Simulation summary

We ran DFT (r2SCAN) on LaPt3Al2 (#191) and found that its enthalpy of formation is -1.19 eV atom⁻¹.

We ran r2SCAN+D4 on HgNb2O6 (C2/m) and found that its enthalpy of formation is -2.38 eV atom⁻¹.

When ZnAlSbSe (#31) is calculated with r2SCAN+rVV10, the enthalpy of formation is -0.51 eV atom⁻¹.

When RbAuO (#139) is calculated with DFT (r2SCAN), the enthalpy of formation is -0.94 eV atom⁻¹.

When KBaBi (#194) is calculated with r2SCAN+rVV10, the enthalpy of formation is -0.94 eV atom⁻¹.

When Tl2ZnS4 (#11) is calculated with r2SCAN+rVV10, the enthalpy of formation is -0.38 eV atom⁻¹.

When CsAuO (#139) is calculated with DFT (r2SCAN), the enthalpy of formation is -0.95 eV atom⁻¹.

We ran DFT (r2SCAN) on L21 Pd2ZrIn and found that its enthalpy of formation is -0.75 eV atom⁻¹.

When dihydrogen monoxide (#63) is calculated with r2SCAN+rVV10, the enthalpy of formation is -1.00 eV atom⁻¹. Experimentally, H2O (ice, P63/mmc) has a formation enthalpy of -292.05 kJ/mol (298 K).

We ran DFT (r2SCAN) on La2In (#194) and found that its enthalpy of formation is -0.48 eV atom⁻¹.

When MgZrIr2 (#123) is calculated with DFT (r2SCAN), the enthalpy of formation is -0.80 eV atom⁻¹.

We ran DFT (r2SCAN) on Li6Zr4S11 (C2/m) and found that its enthalpy of formation is -1.72 eV atom⁻¹.

We ran DFT (r2SCAN) on RbPt2B2 (#139) and found that its enthalpy of formation is -0.10 eV atom⁻¹.

When RbCu4SeS2 (#63) is calculated with r2SCAN+rVV10, the enthalpy of formation is -0.46 eV atom⁻¹.

When GaAlO3 (R3c) is calculated with hybrid DFT (HSE06), the enthalpy of formation is -2.54 eV atom⁻¹.

When Rb2AuICl6 (#65) is calculated with r2SCAN+rVV10, the enthalpy of formation is -1.16 eV atom⁻¹.

When Tl3In2Cl7 (P-1) is calculated with optB86b-vdW, the enthalpy of formation is -1.13 eV atom⁻¹.

When LiTlBeCl6 (#1) is calculated with r2SCAN+rVV10, the enthalpy of formation is -1.40 eV atom⁻¹.

When diopside (calcium magnesium disilicate) is calculated with DFT (r2SCAN), the enthalpy of formation is -3.19 eV atom⁻¹. As measured, CaMgSi2O6 (C2/c) has a formation enthalpy of -3200.6 kJ/mol (diopside, 298 K).

When Pb3MgI8 (#166) is calculated with optB86b-vdW, the enthalpy of formation is -0.73 eV atom⁻¹.

When BaCaB8O14 (#6) is calculated with DFT (PBEsol), the enthalpy of formation is -2.70 eV atom⁻¹.

We ran DFT (PBE) on ScMgCu4 (F-43m) and found that its enthalpy of formation is -0.24 eV atom⁻¹.

We ran r2SCAN+rVV10 on carborundum (#187) and found that its enthalpy of formation is -0.21 eV atom⁻¹. Measurements on SiC (3C, F-43m) find a formation enthalpy of -62.7 kJ/mol, or -0.325 eV/atom (298 K).

We ran DFT (r2SCAN) on thorium monoselenide (#194) and found that its enthalpy of formation is -1.66 eV atom⁻¹.